DFT-r2SCAN predicts that Pt₄GaSn in P4/mmm has a lattice constant a of 3.969 Å, a c-axis lattice parameter of 6.828 Å, a density ρ of 14.96 g cm⁻³, an average nearest-neighbor distance ⟨d_NN⟩ of 2.564 Å and a minimum nearest-neighbour distance of 2.536 Å.